Calculated properties

Crystal, Symmetry, Case, Method, Result
Mg4SiGe3P2As6, "P1, No. 1", "under uniaxial strain of +1.5% in the [001] direction, other dimensions fixed", r2SCAN meta-GGA, "hole mass (harmonic mean over directions) 0.244 m_e; energy relative to the unstrained cell 1.735 meV/atom; uniaxial stress, positive in tension 1.617 GPa"
anti-ThCr2Si2-type La2BiO2, -, -, r2SCAN meta-GGA, formation energy -2.98 eV per atom